Computed values

- Y6TeO12 (R-3, no. 148), mobile holes (h⁺): r2SCAN + SOC Seebeck coefficient at 600 K (doping 1e+18 per cm³) 826 μV/K, Seebeck coefficient at 600 K (doping 1e+19 per cm³) 628 μV/K, Seebeck coefficient at 600 K (doping 1e+20 per cm³) 429 μV/K, Seebeck coefficient at 600 K (doping 1e+21 per cm³) 231 μV/K
- braunite (Mn7SiO12), temp. 300 K: r2SCAN+U cubic forces at classical thermal displacements percent of harmonic 14, four phonon percent of heat carrying phonons scattering 14, tunnelling percent of conductivity 31
- Gd2OSe2 (Pnma, no. 62), temp. 300 K: r2SCAN median speed (heat carriers along the best direction) 1.6 km/s, median lifetime (heat carriers along the best direction) 8.3 ps
- Sr5Ta4O15 (P-3c1, no. 165), mobile holes (h⁺): HSE06 + SOC (remark: The holes are so heavy that they may hop rather than move in bands, which the calculation assumes) Seebeck coefficient at 900 K (doping 1e+18 per cm³) 882 μV/K, Seebeck coefficient at 900 K (doping 1e+19 per cm³) 683 μV/K, Seebeck coefficient at 900 K (doping 1e+20 per cm³) 485 μV/K, Seebeck coefficient at 900 K (doping 1e+21 per cm³) 286 μV/K